Compound  Symmetry  System  Method  Remark  Result
Ga₄TeSe₃  P3m1, #156  -3% (0001) biaxial strain, out-of-plane dimension fixed  PBE+D3(BJ)  -  energy relative to the unstrained cell 16.90 meV/atom; mean in-plane stress, positive in tension -3.731 GPa
Ti₃NbO₈  C2/m, #12  -1% (001) biaxial strain  DFT (PBEsol)  -  volume 10.6 Å³/atom
Sn₂Au  Fm3̄m, #225  -  DFT (PBEsol)  -  density of states within about 0.2 eV of the Fermi level 0.531 states/eV per atom
2H-TaS2  P63/mmc  at 1.5 GPa  PBE+D3(BJ)  -  density of states within about 0.2 eV of the Fermi level 0.749 states/eV per atom
beta-B₂HfO₅  -  [001]–[010] shear strain: +2.25%  DFT (PBE)  -  calculated band gap 4.43 eV
FeCdOS  R3m, #160  -  PET-OMat-S (machine-learned potential)  doubtful: it relaxed to a cell whose proportions differ from the given one's by over 8%  volume 15.3 Å³/atom
HgCdSTe  P3m1, #156  +2% (0001) biaxial strain  PET-OMat-S (machine-learned potential)  -  lowest optical phonon at the zone centre (negative if imaginary) 20.57 cm⁻¹
Zn₄S₂TeSe  P4̄m2, #115  -  PET-OMat-S (machine-learned potential)  -  lowest optical phonon at the zone centre (negative if imaginary) 34.71 cm⁻¹
GaAlN2  Pmn21  -  DFT (PBE)  -  density 4.622 g/cm³; mean distance to the nearest neighbour 1.917 Å; lattice constant a 3.164 Å; lattice constant b 6.329 Å; lattice constant c 4.474 Å; mean distance from the N site to its 4 nearest neighbours 1.938 Å
SnP  I4mm  -3% biaxial strain in the (001) plane  PET-MAD-S 1.6 (machine-learned potential)  without LO-TO splitting  top optical phonon 289 cm-1
PtCo₇Fe₂  P3m1, #156  -  r2SCAN meta-GGA  -  density of states within about 0.2 eV of the Fermi level 0.828 states/eV per atom; spin polarisation near the Fermi level -67.79 %; largest spin moment on one atom 2.829 μB
CoMgF₅  C2/c, #15  -  PBE+U  -  volume 12.4 Å³/atom
SrCaSn2O6  P4/mmm  -  MACE-MPA-0 (machine-learned potential)  -  bulk modulus 146 GPa
Al₂PSb  P3m1, #156  uniaxial strain ε = -1% along [112̄0]  PET-OMAD-S+D3(BJ) (machine-learned potential)  -  energy relative to the unstrained cell 0.603 meV/atom; uniaxial stress, positive in tension -0.813 GPa
SnHfS₂Se₂  P3m1, #156  uniaxial strain ε = -2.25% along [112̄0]  rVV10  -  volume 24.8 Å³/atom
Ta3W3C5  Cm  on the lattice of Hf3W3C5  r2SCAN meta-GGA  -  density of states within about 0.4 eV of the Fermi level 0.373 states/eV per atom
BiCd₂  P6/mmm, #191  -  WC+SOC  doubtful  density of states within about 0.2 eV of the Fermi level 0.535 states/eV per atom; mean Fermi velocity 7.669 10⁵ m/s
SnCoF₆  Fm3̄m, #225  -  PET-OMat-S (machine-learned potential)  -  lowest optical phonon at the zone centre (negative if imaginary) -55.57 cm⁻¹
Cu₃NiW₂Ti₂  I4mm, #107  -  EAM (force field)  doubtful: it relaxed to a cell whose proportions differ from the given one's by over 8%  elastic constant C44 93.91 GPa
AlGaW₄C₂  P6̄m2, #187  -  DFT (PBEsol)  -  density of states within about 0.2 eV of the Fermi level 0.555 states/eV per atom
MoMnH  P3m1, #156  -  DFT (PBEsol)  -  energy of formation 0.01 eV/atom
Ta₂WNbS₃Te₃Se₂  P3m1, #156  -  rVV10  -  volume 23.3 Å³/atom
TaNbN2  P3m1  -  DFT (PBE)  -  energy of formation -0.78 eV/atom
Ga₃AlIn₄N₇As  Pm, #6  -  PET-MAD-S 1.6 (machine-learned potential)  without LO-TO splitting  top optical phonon 704 cm-1
BC₂N  P222₁, #17  at 6 gigapascals  vdW-DF2  -  volume 6.2 Å³/atom
AuCu3-type Sn₃Y  -  -  r2SCAN meta-GGA  -  mean Fermi velocity 7.611 10⁵ m/s
AlB₅As₆  P6̄2m, #189  -  PBE+D3(BJ)  -  density 3.936 g/cm³; mean distance to the nearest neighbour 1.994 Å; lattice constant a 6.062 Å; lattice constant c 7.034 Å; mean distance from the As site to its first shell of neighbours 1.977 Å
Ta₃Ge₂Si₄  C2, #5  uniaxial strain ε = -1% along [100]  DFT (PBEsol)  -  calculated band gap 0.00 eV
WC-type molybdenum mononitride  -  -  DFT-LDA  without LO-TO splitting  top optical phonon 527 cm-1
Li8ZrO6  R-3  at 9 GPa  WC  -  calculated smallest direct gap 5.368 eV
Mn₄Sb₂Sn₂O₁₃  P1, #1  -  PBE+U  -  volume 13.6 Å³/atom
InAlSb2  P3m1  -0.5% biaxial strain in the (0001) plane  DFT (PBEsol)  -  lattice constant a 4.447 Å; lattice constant c 7.382 Å; density 5.060 g/cm³; mean distance to the nearest neighbour 2.706 Å; shortest distance from Sb to its first shell of neighbours 2.673 Å; longest distance from Sb to its first shell of neighbours 2.820 Å